[r²SCAN] tetragonal Ba1 Mg1 O6 Zr2 in I-42m, No. 121 (remark: doubtful: the cell and its end members may not have kept one structure): mixing energy relative to BaZrO3 and MgZrO3 in the I4/mcm structure = -11.10 meV atom⁻¹